Computed values

When cubic TiRe (110) on orthorhombic BaPdS$_2$ (110) is calculated with r2SCAN+rVV10, the shortest nearest-neighbor distance across the interface is 2.32 angstrom and the interfacial dipole shift is 1.82 eV. We ran r2SCAN+rVV10 on cubic Na (110) on cubic CdSe (110) and found that its shortest nearest-neighbor distance across the interface is 2.83 angstrom and its interfacial dipole shift is -1.97 eV. When Pm-3m ScPd3(100) on Pm-3m BaSnO3(100) is calculated with r2SCAN+rVV10, the shortest nearest-neighbor distance across the interface is 2.28 angstrom and the interfacial dipole shift is 0.348 eV. We ran r2SCAN+rVV10 on Pm-3m FeRh(100) on I4/mmm XeF2(101), fit 2 and found that its shortest nearest-neighbor distance across the interface is 1.93 angstrom. We ran r2SCAN+rVV10 on P63/mmc PtSb(10-11) on Pnma YF3(010) and found that its shortest nearest-neighbor distance across the interface is 2.52 angstrom and its interfacial dipole shift is 0.331 eV. We ran r2SCAN+rVV10 on trigonal Sb$_2$Te (0001) on hexagonal SrCuAs (11$\bar{2}$0) and found that its shortest nearest-neighbor distance across the interface is 2.77 angstrom and its interfacial dipole shift is 0.841 eV. When cubic LuIr$_2$ (111) on cubic Na$_2$S (111) is calculated with r2SCAN+rVV10, the shortest nearest-neighbor distance across the interface is 2.67 angstrom and the interfacial dipole shift is 0.990 eV. When P63/mmc V2GaC(10-10) on F-43m ZnTe(110) is calculated with r2SCAN+rVV10, the shortest nearest-neighbor distance across the interface is 2.20 angstrom and the interfacial dipole shift is 0.119 eV. We ran r2SCAN+rVV10 on cubic Pd (100) on tetragonal Cu$_2$CdSiTe$_4$ (001) and found that its shortest nearest-neighbor distance across the interface is 2.53 angstrom and its interfacial dipole shift is 0.330 eV. We ran r2SCAN+rVV10 on tetragonal Ta$_4$N$_5$ (001) on cubic SrS (100) and found that its shortest nearest-neighbor distance across the interface is 2.76 angstrom and its interfacial dipole shift is 0.615 eV. We ran r2SCAN+rVV10 on hexagonal MoP (10$\bar{1}$1) on tetragonal CdZnTe$_2$ (100) [zincblende (110)] and found that its shortest nearest-neighbor distance across the interface is 2.66 angstrom and its interfacial dipole shift is -0.619 eV. When Fm-3m Al(110) on Pnma Ca2Sn(001), fit 3 is calculated with r2SCAN+rVV10, the shortest nearest-neighbor distance across the interface is 2.77 angstrom and the interfacial dipole shift is 1.55 eV.